Task: estimate the r²SCAN molecular dynamics result for the recoil ejection of Ge(SH) from the surface of Ge(100)-(2×1), with one SH and one H on each dimer, and every SH on the same side of the row (T = 0 K, supercell area 1.28 nm², one trajectory following a 6.926 eV outward normal recoil of the whole Ge(SH) species, with its Ge atom 2.38 Å deeper than the topmost atom and 3 Ge–Ge bonds to the surface).
Answer: greatest force pulling the Ge(SH) back 3.49 eV/Å, rise of the Ge(SH) at the greatest force 0.970 Å, angle of its flight from the normal (as the Ge(SH) comes clear) 35 degrees, kinetic energy of its lateral motion (as the Ge(SH) comes clear) 0.24 eV, kinetic energy of its rotation and vibration (as the Ge(SH) comes clear) 0.26 eV and kinetic energy of the slab (as the Ge(SH) comes clear) 0.62 eV